- oxygen interstitial at the NiSi2(001)/Si(001) interface, 1.69·10¹⁴ at./cm²: DFT-HSE06 (remark: a lone dopant may differ; an idealized interface; the same calculation in r2SCAN failed its lab check) electron barrier 0.37 eV, hole barrier 0.78 eV
- Y0.8Zr0.2O1.6/4H-SiC: r²SCAN with hybrid band edges (remark: a learned potential made the glass; this method failed a lab check: barrier for electrons) electron barrier -0.248 eV